Computed values

SiO2 on Si(110), Si vacancy (charge -1; spin moment 1 μB; 2.9 Å into the Si from the interface; nearest its centre are Si at 1.8 Å, Si at 2.1 Å and Si at 2.2 Å) in a stack / PBEsol on HSE06 geometries (remark: atoms' shifts narrowly missed their lab check; one small model of the interface) / defect-induced Si 2p core-level binding energy shift (initial-state approximation, single atom at 3.9 Å from the defect centre, highest-valued of 3 groups there) -0.09 eV / change in initial-state Si 2p binding energy caused by the defect at one atom 4.0 Å from its centre -0.34 eV
SiO2/4H-SiC stack with (0001) and (000-1) interfaces (model 4), regular C-C bond with added 2 F (charge 0; 0.4 Å into the 4H-SiC from the interface at the Si face (0001) of 4H-SiC; nearest its centre are C at 1.2 Å, C at 1.2 Å and F at 1.3 Å) in a stack / PBEsol on HSE06 geometries (remark: atoms' shifts narrowly missed their lab check; one small model of the interface; a bond of the stack has broken; the named bond stays whole, and another breaks) / change in initial-state Si 2p binding energy caused by the defect at one atom 2.8 Å from its centre 0.42 eV / change in initial-state Si 2p binding energy caused by the defect at one atom 3.0 Å from its centre -0.19 eV / change in initial-state Si 2p binding energy caused by the defect at one atom 3.2 Å from its centre -0.04 eV / change in initial-state C 1s binding energy caused by the defect at one atom 3.4 Å from its centre -0.10 eV / change in initial-state O 1s binding energy caused by the defect at one atom 3.5 Å from its centre -0.02 eV / change in initial-state Si 2p binding energy caused by the defect at one atom 3.7 Å from its centre 0.03 eV